crystal & space group & theory & average volume per atom [Å³/atom] \\
\hline
tetragonal YPtZnAl2 & I4mm, No. 107 & PET-MAD-S 1.6 (machine-learned potential) & 18 \\
rhombohedral Y3C & R-3m, No. 166 & PBEsol & 25 \\